First-principles data

RbO2Cl (Cmcm), +1.8% shear strain between [001] and [100] by r2SCAN+D4 -> E(ε) − E(0) 0.126 meV atom⁻¹, τ 0.113 GPa
ReSeS (P2/m) by SCAN+rVV10 (remark: doubtful: it includes the strain energy of another functional's geometry) -> ΔHf -0.39 eV/atom
In₃YSb₂Se₆ (Cm) by HSE06 -> calculated energy gap 1.37 eV
Ag₂Sn₃ (P-3m1), on the lattice of Ag2In3 by PBEsol (remark: without LO-TO splitting) -> ω_max(Γ) 153 cm-1